Computed values

[MACE-MPA-0+D3(BJ) (machine-learned potential)] CdZnNb2O7 (space group C2, #5): ΔH_f = -2.20 eV per atom
[MACE-MPA-0 (machine-learned potential)] PbTe2O5 (space group P21/c, #14): volume = 19.6 Å³ per atom
[DFT-PBEsol] Na3LiNb4O12 (space group C2, #5), -1.5% (001) biaxial strain: m_h* (harmonic average over directions) = 3.506 m_0, E_strain = 4.697 meV per atom, average in-plane normal stress (+ tensile, − compressive) = -3.811 GPa
[DFT-PBE] HgMgSe2 (space group P3m1), at 1 GPa: a-axis length = 4.317 angstrom, cell length c = 6.988 angstrom, mass density = 5.636 g/cm^3, mean nearest-neighbour distance = 2.615 angstrom, ⟨d⟩ from the Mg site to its 4 NNs = 2.596 angstrom
[GW (G0W0@PBE)] diamond-cubic Si (space group Fd-3m, #227), at 8 gigapascals: theoretical minimum direct band gap = 3.248 eV [measured: Si (Fd-3m) at ambient pressure: smallest direct gap 3.4 eV (298 K, at Γ)]
[PBE+D3(BJ)] WSTe (space group P-6m2, #187), +2.4% (0001) biaxial strain: a-axis length = 3.391 angstrom, cell length c = 12.86 angstrom, mass density = 8.913 g/cm^3, mean nearest-neighbour distance = 2.587 angstrom, smallest first-neighbour distance of tellurium = 2.709 angstrom, distance from Te to its farthest first-shell neighbor = 2.709 angstrom
[GFN1-xTB (tight binding)] ordered In0.4Ga0.6P (space group R3m, #160): volume = 23.7 Å³ per atom
[PET-OMAD-S (machine-learned potential)] NaAlTe2 (space group I4/mcm), +4.5% uniaxial strain along [100], other dimensions held: E_strain = 4.881 meV per atom, uniaxial stress σ (positive in tension) = 1.094 GPa
[PET-OMat-S+D3(BJ) (machine-learned potential)] In3GaSe2S2 (space group P3m1, #156), -3.6% (0001) biaxial strain: volume = 25.3 Å³ per atom
[DFT-PBE] Ag3Cl2Br (space group Immm) (remark: doubtful): m_h* (harmonic average over directions) = 0.694 m_0
[DFT-PBEsol] GeSi2 (space group Cm, #8), +1.6% strain along [010], no Poisson relaxation (remark: doubtful: the gap is so narrow that the bands may be inverted): m_h* (harmonic average over directions) = 0.240 m_0
[PET-OMat-S (machine-learned potential)] TiAl (space group P-6m2), +3% biaxial strain in the (0001) plane, other dimensions held (remark: without LO-TO splitting): highest-frequency Γ mode without LO–TO splitting = 325 cm-1
[MACE-MPA-0 (machine-learned potential)] Cu2InScO4 (space group P-3m1): elastic modulus C44 = 15.25 GPa, Hill-averaged Poisson ratio = 0.366, longitudinal wave velocity of the polycrystalline aggregate = 5.684 km s⁻¹, S-wave velocity of the polycrystalline material = 2.611 km s⁻¹, Debye characteristic temperature from elastic data = 365.8 K
[PBE+D2] CdMnSSe (space group P3m1, #156), FM: largest single-site spin moment (m_max) = 4.155 μ_B
[rVV10] InB2N3 (space group R32): volume = 14.2 Å³ per atom
[PET-OMAD-S (machine-learned potential)] Li6ZnO4 (space group P42/nmc, #137), +1% (001) biaxial strain: minimum optical phonon frequency ω_min at the Γ point (imaginary modes negative) = 131.7 cm-1
[DFT-r2SCAN] C54 RuAl2: minimum optical phonon frequency ω_min at the Γ point (imaginary modes negative) = 134.0 cm-1
[WC] VMoN2 (space group R-3m), on the lattice of ZrMoN2: theoretical band gap = 0.00 eV
[PET-OMAD-S (machine-learned potential)] Ca2LaCP (space group P4mm), +0.75% biaxial strain in the (001) plane: volume = 24.6 Å³ per atom
[DFT-r2SCAN] Na2La2Si3O10 (space group I4/mmm), -0.8% biaxial strain in the (001) plane: m_h* (harmonic average over directions) = 1.267 m_0, E_strain = 1.643 meV per atom, average in-plane normal stress (+ tensile, − compressive) = -3.121 GPa
[DFT-PBE] Zr2Fe3Ni (space group P63/mmc, #194): volume = 14.2 Å³ per atom
[PET-OMat-S (machine-learned potential)] InGaSb2 (space group P3m1): volume = 33.4 Å³ per atom
[DFT-PBE] YInN2 (space group R-3m), at 1.5 GPa: theoretical band gap = 1.46 eV
[PET-OMAD-S (machine-learned potential)] Ti3SiO8 (space group C2/m, #12): volume = 9.7 Å³ per atom